Calculated properties

formula	space group	system	method	remark	heat of formation [eV/atom]	experiment
tetragonal Ba2Sr2Hf3ZrO12	P4mm, tetragonal	-	optB86b-vdW	doubtful: it includes the strain energy of another functional's geometry	-3.61	-
monoclinic Pt5S2Se8	C2/m, monoclinic	two-dimensional structure, 1 layer	PBE+D3(BJ)	-	-0.24	-
tetragonal TaNbN	P4/nmm, tetragonal	-	DFT (PBEsol)	doubtful: it includes the strain energy of another functional's geometry	-0.83	-
orthorhombic TaRuO4	Cmmm, orthorhombic	-	SevenNet-0 (machine-learned potential)	-	-1.97	-
w-boron nitride	-	-	revPBE	doubtful: it includes the strain energy of another functional's geometry	-1.04	formation enthalpy -262 kJ/mol (w-BN (wurtzitic), 298 K, derived from measured w-BN to h-BN transformation enthalpy, differential scanning calorimetry)
orthorhombic calcium orthostannate (Ca2SnO4)	Pbam, orthorhombic	-	DFT (PBEsol)	-	-2.57	-
Ba2SrZr2Nb2O12	R-3m	-	SevenNet-l3i5 (machine-learned potential)	-	-2.98	-
monoclinic Sn2PbSi	P2_1/m, monoclinic	-	PET-MAD-S 1.6 (machine-learned potential)	-	0.19	-
rhombohedral InCu3O2	R-3m, rhombohedral	-	DFT-LDA	doubtful: it includes the strain energy of another functional's geometry	-0.51	-
orthorhombic Mg3Zn2O5	Immm, orthorhombic	-	MACE-MPA-0 (machine-learned potential)	-	-2.28	-
monoclinic MoW3Te8	Pm, monoclinic	-	MS2	doubtful: it includes the strain energy of another functional's geometry	-0.17	-
hexagonal Hf4Sn3	P6/mmm, hexagonal	-	SCAN	doubtful: it includes the strain energy of another functional's geometry	-0.11	-
monoclinic Ga2Al3As2Sb3	Cm, monoclinic	-	DFT-LDA	-	-0.22	-
orthorhombic Bi2TaSbO8	Immm, orthorhombic	-	r2SCAN meta-GGA	doubtful: it includes the strain energy of another functional's geometry	-1.83	-
pyrite-type PtBi2	Pa-3	-	SCAN	doubtful: it includes the strain energy of another functional's geometry	-0.29	-
monoclinic SnGeSb4Te8	Cm, monoclinic	-	DFT-LDA	doubtful: it includes the strain energy of another functional's geometry	-0.13	-
monoclinic Ta3VSe8	C2/m, monoclinic	two-dimensional structure, 1 layer	PBE+D3(BJ)	-	-0.65	-
beta-germanium nitride	P6_3/m, hexagonal	-	r2SCAN meta-GGA	-	-0.16	Ge3N4 (phase not stated): formation enthalpy -15.1 kcal/mol (298 K)
monoclinic Nb2AsP	Cm, monoclinic	-	PET-OMat-S (machine-learned potential)	-	-0.83	-
hexagonal Ta3Mn3Sn2	P-6m2, hexagonal	-	DFT (PBE)	doubtful: it includes the strain energy of another functional's geometry	0.14	-
trigonal Ge2SbAlSe5	P3m1, trigonal	-	rev-vdW-DF2	-	-0.40	-
orthorhombic Pt2GeSi	Pmma, orthorhombic	-	WC	doubtful: it includes the strain energy of another functional's geometry	-0.47	-
AlPO4	P21	-	PBE+D3(BJ)	doubtful: it includes the strain energy of another functional's geometry	-2.61	AlPO4 (phase not stated): formation enthalpy -1733 kJ/mol, or -2.994 eV/atom (298 K)
tetragonal Cu3Se2	P-42_1m, tetragonal	-	PET-OMAD-S (machine-learned potential)	-	-0.13	formation enthalpy -96.8 kJ/mol (298.15 K, mean of direct synthesis calorimetry and electrochemical cell results)